First-principles data

Compound	Space group	Method	Result
InMg₂Sr	#129	r²SCAN	indium 5s occupation number per atom 1.6; occupied In 5s band centre relative to EF -5.51 eV; indium 5p occupation number per atom 3.7; occupied In 5p band centre relative to EF -1.57 eV
TlAgSrF6	P42nm	r²SCAN	thallium 6s occupation number per atom 0.6; mean energy of the filled thallium 6s states measured from the valence band edge -6.70 eV; thallium 6p occupation number per atom 0.5; mean energy of the filled thallium 6p states measured from the valence band edge -4.61 eV; silver 4d occupation number per atom 9.9; mean energy of the filled silver 4d states measured from the valence band edge -0.71 eV
Pd₃IrZr₄	#6	r²SCAN	zirconium 4d occupation number per atom 2.9; occupied Zr 4d band centre relative to EF -2.45 eV; iridium 5d occupation number per atom 8.0; occupied Ir 5d band centre relative to EF -3.22 eV; palladium 4d occupation number per atom 9.2; occupied Pd 4d band centre relative to EF -3.95 eV
Ir₂PrB₂	#70	r²SCAN	praseodymium 5d occupation number per atom 2.0; occupied Pr 5d band centre relative to EF -3.26 eV; iridium 5d occupation number per atom 7.8; occupied Ir 5d band centre relative to EF -4.08 eV; boron 2p occupation number per atom 2.5; occupied B 2p band centre relative to EF -4.50 eV
Ni₉Fe₂Mo	#123	r²SCAN	molybdenum 4d occupation number per atom 5.4; occupied Mo 4d band centre relative to EF -3.67 eV; iron 3d occupation number per atom 6.5; occupied Fe 3d band centre relative to EF -3.93 eV; nickel 3d occupation number per atom 8.8; occupied Ni 3d band centre relative to EF -2.47 eV
Np₂LiCl₁₁	#72	r2SCAN+rVV10	neptunium 6d occupation number per atom 2.4; neptunium 5f occupation number per atom 3.8; mean energy of the filled neptunium 5f states measured from the valence band edge -1.23 eV; chlorine 3p occupation number per atom 5.2; mean energy of the filled chlorine 3p states measured from the valence band edge -2.02 eV
In₆MgLa₅	#71	r²SCAN	indium 5p occupation number per atom 2.1; occupied In 5p band centre relative to EF -1.74 eV
RbKAgH3	P21/m	r²SCAN	rubidium 4p occupation number per atom 6.0; mean energy of the filled rubidium 4p states measured from the valence band edge -10.37 eV; potassium 3p occupation number per atom 6.0; mean energy of the filled potassium 3p states measured from the valence band edge -12.88 eV; silver 4d occupation number per atom 9.8; mean energy of the filled silver 4d states measured from the valence band edge -2.75 eV
NiSc₃Ge₂	#62	r²SCAN	scandium 3d occupation number per atom 1.8; occupied Sc 3d band centre relative to EF -1.80 eV; nickel 3d occupation number per atom 8.9; occupied Ni 3d band centre relative to EF -2.20 eV; germanium 4s occupation number per atom 1.4; occupied Ge 4s band centre relative to EF -8.80 eV
GaIn₂MgSr	#119	r²SCAN	gallium 4p occupation number per atom 2.5; occupied Ga 4p band centre relative to EF -2.96 eV
Ga₂Cu₂Sc	#71	r²SCAN	scandium 3d occupation number per atom 1.9; occupied Sc 3d band centre relative to EF -1.91 eV; copper 3d occupation number per atom 9.7; occupied Cu 3d band centre relative to EF -3.31 eV; gallium 4s occupation number per atom 1.2; occupied Ga 4s band centre relative to EF -6.98 eV
Au₆AgCu₅	#71	r²SCAN	copper 3d occupation number per atom 9.8; occupied Cu 3d band centre relative to EF -2.47 eV; silver 4d occupation number per atom 9.9; occupied Ag 4d band centre relative to EF -4.86 eV; gold 5d occupation number per atom 9.8; occupied Au 5d band centre relative to EF -4.78 eV